First-principles data

formula & space group & case & functional & remark & Nb 3d core-level shift with respect to Nb_Sn in the +1 charge state [eV] & initial-state Nb 3d binding-energy shift with respect to the Nb_Sn defect with charge +1 [eV] & core-hole screening contribution to the Nb 3d binding-energy shift with respect to substitutional Nb_Sn with charge +1 [eV] \\
\hline
rutile tin dioxide & P42/mnm, #136 & niobium–gallium defect pair (Nb_{Sn}–Ga_{Sn}), charge 0, atom: Nb with 6 O at 1.92 to 2.08 Å, part of the defect & r2SCAN ΔSCF & such values missed their lab check, which had only other elements & -0.56 & -0.60 & 0.04 \\